crystal	space group	system	method	remark	result
covellite CuS	P6₃/mmc	free carriers (electrons)	r²SCAN with spin–orbit coupling	The undoped crystal's own electrons and holes change the coefficient by 10 μV/K or more up to 10²¹ per cm³ at 300 K, up to 10²¹ at 600 K and up to 10²¹ at 900 K, and the second set's often at heavier doping and lower temperature too. Those values, of which some even have their sign reversed, hang on the overlap, and on giving electrons and holes the same relaxation time. r2SCAN can close a real gap. HSE06 gives these bands no gap	thermopower S with 1e+18 carriers/cm³ at 900 K 24 μV K⁻¹; thermopower S with 1e+19 carriers/cm³ at 900 K 24 μV K⁻¹; thermopower S with 1e+20 carriers/cm³ at 900 K 24 μV K⁻¹; thermopower S with 1e+21 carriers/cm³ at 900 K 27 μV K⁻¹
CaSb2Te4	R-3m	-	r²SCAN+rVV10 and r²SCAN	-	average longitudinal optical (LO) phonon energy 17 meV
Cd1 Mg30 O32 Zn1	P4/mmm	evaluated at temperature T = 600 K	DFT (r2SCAN)	-	lattice contribution to the thermal conductivity parallel to a 11 W m⁻¹ K⁻¹; lattice thermal conductivity κ_l in the b direction 11 W m⁻¹ K⁻¹; phonon thermal conductivity parallel to c 12 W m⁻¹ K⁻¹
C1 K2 O7 P1 Sb1	P2₁/m	-	DFT (r2SCAN)	-	closest C–O contact distance 1.23 angstrom; closest P–O contact distance 1.50 angstrom; closest Sb–O contact distance 2.06 angstrom; closest K–O contact distance 2.63 angstrom
ordered GeSe₀.₈₇₅S₀.₁₂₅	P-1	selenium 3d core state, reference: 2H-NbSe2, in space group 194	DFT (r2SCAN)	-	binding energy E_B (E_VBM = 0) 53.77 eV; BE shift 0.67 eV; initial-state contribution to the core-level shift 0.44 eV; final-state contribution to the core-level shift 0.23 eV
Ag2 Ba1 Se4 Sn1	I222	-	r²SCAN with spin–orbit coupling	The undoped crystal's own electrons and holes change the coefficient by 10 μV/K or more up to 10¹⁸ per cm³ at 600 K and up to 10¹⁹ at 900 K, and the second set's often at heavier doping and lower temperature too. Those values hang on the gap, and on giving electrons and holes the same relaxation time. r2SCAN usually makes a gap too narrow. HSE06 gives these bands a gap of 0.88 eV	undoped electrical conductivity over relaxation time at 300 K 0.00023 ×10¹⁸ per Ω m s; undoped electrical conductivity over relaxation time at 600 K 0.040 ×10¹⁸ per Ω m s; undoped electrical conductivity over relaxation time at 900 K 0.28 ×10¹⁸ per Ω m s
CrMoF6	R-3	at 300 K	r²SCAN+U	-	median mean free path of heat carriers 36 nm; median phonon group velocity (heat-carrying modes) 3.5 km s⁻¹; κ-weighted median phonon relaxation time 9.6 ps
Bi1 Fe2 O6 Sc1	R3	evaluated at temperature T = 600 K	r²SCAN+U	-	lattice contribution to the thermal conductivity parallel to a 2.5 W m⁻¹ K⁻¹; lattice thermal conductivity κ_l in the b direction 2.5 W m⁻¹ K⁻¹; phonon thermal conductivity parallel to c 2.2 W m⁻¹ K⁻¹